[hybrid DFT (HSE06)] BaSi7P10 in P1, no. 1: computed maximum bandgap in the neighbourhood of the Fermi energy = 1.411 eV, computed energy gap between occupied and unoccupied states = 1.411 eV